r2SCAN meta-GGA gives Ga2AlP3 (I-4m2) (+3% biaxial strain in the (001) plane) a relative change in the (001) interplanar spacing of -2.768 %.

r2SCAN meta-GGA gives ordered Ge0.125Si0.875 (P-4m2, tetragonal) (under biaxial strain of +3% in the (001) plane) a relative change in the (001) interplanar spacing of -2.211 %.

HSE06 hybrid DFT predicts that Pb2SeTe (P4/nmm) (+1.6% biaxial strain in the (001) plane) has a relative change in the (001) interplanar spacing of -0.202 %.

r2SCAN meta-GGA gives Ti2FeIr2PdAl2 (P-4m2) (-1% biaxial strain in the (001) plane) a relative change in the (001) interplanar spacing of 1.410 %.

r2SCAN meta-GGA predicts that Cs2SrF4 (I4/mmm) (-1% biaxial strain in the (001) plane) has a relative change in the (001) interplanar spacing of 0.592 %.

DFT (PBEsol) predicts that NaTbO2 (I41/amd) (+1% biaxial strain in the (001) plane) has a relative change in the (001) interplanar spacing of -1.160 %.

r2SCAN meta-GGA predicts that SnMoW (I4/mmm, tetragonal) (under biaxial strain of +1% in the (001) plane) has a relative change in the (001) interplanar spacing of -0.725 %.

HSE06 hybrid DFT gives Al2AgNaS4 (I-4, tetragonal) (under biaxial strain of -1% in the (001) plane) a relative change in the (001) interplanar spacing of 1.632 %.